Simulation summary

transition-state theory on optB88-vdW//r²SCAN+rVV10 gives the reaction O-H* + HfCp(NMe2)3 → O-Hf(C5H5)(NMe2)2* + HNMe2 (HfCp(NMe2)3 = (cyclopentadienyl)tris(dimethylamido)hafnium) at a full inhibitor layer of 1,2,4-triazole (bound by triazole + OH* → C2H2N3* + H2O; 3.4 per nm²), less one molecule per cell, on amorphous SiO2 surface with an OH density of 4.1 nm⁻² (lateral cell area 1.45 nm², under 10 Pa of gas) (remark: not checked against measurements; from a constrained structure, not a true saddle; one patch of a glass that a learned potential made; the slab has a lower form; with estimated vibrations) a common logarithm of the net per-site reaction rate in s⁻¹ at 150 °C, competition from other reactions ignored of 2.2, a common logarithm of the net per-site reaction rate in s⁻¹ at 250 °C, competition from other reactions ignored of 0.8 and a common logarithm of the net per-site reaction rate in s⁻¹ at 350 °C, competition from other reactions ignored of -0.1.